Simulation summary

Measurements on Gd2O3 (Ia-3) find a formation enthalpy of -1820 kJ/mol. DFT-PBEsol predicts that hexagonal Gd2O3 has a formation energy of -3.52 eV/atom.

SCAN gives Co2ZnGe2 (P-3m1) a formation energy of -0.11 eV/atom.

DFT-HSE06 predicts that Zr2Pd2Ag2InAl (P-4m2) (remark: doubtful: it includes the strain energy of another functional's geometry) has a formation energy of -0.57 eV/atom.

OFR2 gives CoCuPt (Imm2) a formation energy of -0.03 eV/atom.